First-principles data

crystal; system; method; remark; O 1s BE shift vs. mean O BE of the defect-free film [eV]
amorphous InGaZnO_x (In/Ga/Zn molar ratio 5/1/3); "O atom (neighbours Zn at 2.01 Å (which has 4 O), In at 2.12 Å (3 O), In at 2.16 Å (5 O), In at 2.34 Å (6 O); 2.65 Å from the defect) at an O vacancy holding two H (charge 0; as two H on metals; the missing O was bonded to 3 In and 1 Ga; nearest metals Ga at 1.9 Å, In at 2.3 Å, In at 2.3 Å, In at 2.4 Å and In at 3.5 Å)"; LAK ΔSCF on r²SCAN geometries; "not checked against measurements; a learned potential made the glass"; 0.40
amorphous InGaZnO4 of low density (5.24 g/cm³); "O atom (neighbours Zn at 1.90 Å (which has 3 O), Ga at 1.96 Å (5 O), In at 2.23 Å (5 O), In at 2.49 Å (5 O); 3.26 Å from the defect) at an O vacancy (charge +2; the missing O was bonded to 1 Ga and 2 Zn; nearest metals Zn at 2.1 Å, Zn at 3.1 Å, Zn at 3.3 Å, Zn at 3.4 Å and In at 3.4 Å)"; LAK ΔSCF on r²SCAN geometries; "not checked against measurements; a learned potential made the glass; includes a lasting rearrangement of the glass; without the cell's charged background, about 0.2 eV higher per unit of positive charge"; 0.39